DFT results

Crystal, Space group, Case, Method, Quadrupole coupling eQVzz/h of ²⁷Al [MHz], Net spin on the atom (in its Voronoi cell) [electrons]
wurtzite AlN, P63mc, "O on N's site next to Sc on Al's site, charge 0, spin 1/2, about C1 symmetry, nucleus: Al with 4 N at 1.87 to 1.91 Å, 3.0 Å from the atom with the most spin", r2SCAN on HSE06 geometries, -2.22, 0.061